DFT results

According to DFT (LDA), rhombohedral SeTe4Zn5 [#160] has an E_f of -0.30 eV/atom.